Simulation summary

formula & space group & system & theory & remark & result \\
\hline
NbRhCu4 & F-43m & at 6 GPa & HSE06 & - & electronic DOS in a window of about ±0.2 eV centered on the Fermi energy 0.149 states/eV per atom \\
cubic NbFeF$_{6}$ & Fm$\bar{3}$m, cubic & - & PET-OMat-S (machine-learned potential) & - & lowest Γ-point phonon frequency excluding acoustic modes (imaginary reported as negative) 29.10 1/cm \\
CsKPdCl4 & Pmmm & -1.5% biaxial strain in the (001) plane & LDA & - & mean atomic volume 28.8 Å³ per atom \\
tetragonal LuTeCl & P4/nmm, tetragonal & - & GGA-PBEsol & - & calculated minimum direct band gap 0.524 eV \\
rhombohedral Sc$_{2}$AsTe & R3m, rhombohedral & - & r²SCAN+SOC & - & calculated band gap E$_{g}$ 0.00 eV \\
Sr2CaMgO4 & I-4m2 & - & HSE06 & - & calculated band gap E$_{g}$ 5.13 eV \\
trigonal TaAl$_{2}$C$_{3}$ & P$\bar{3}$m1, trigonal & ε$_{biax}$ = +2% in the (10$\bar{1}$0) plane & HSE06 & - & calculated band gap E$_{g}$ 0.00 eV \\
orthorhombic indium tantalate & Cmmm, orthorhombic & +1.5% shear, axes [010] and [100] & HLE17 & - & calculated band gap E$_{g}$ 2.69 eV \\
cubic Cu$_{3}$Ta & Pm$\bar{3}$m, cubic & lattice parameters set to VCu$_{3}$ values & HSE06 & - & electronic DOS in a window of about ±0.2 eV centered on the Fermi energy 0.893 states/eV per atom; Fermi velocity averaged over the Fermi surface 3.010 10⁵ m/s \\
cubic BiSnAu & F$\bar{4}$3m, cubic & - & LDA & doubtful & electronic DOS in a window of about ±0.2 eV centered on the Fermi energy 0.400 states/eV per atom \\
monoclinic Rh$_{10}$RuFe & C2/m, monoclinic & - & r²SCAN & not the ground state & mean atomic volume 13.6 Å³ per atom \\
InGa3Al2N6 & P-4m2 & - & HLE16 & - & CBM effective mass 0.27 m_e \\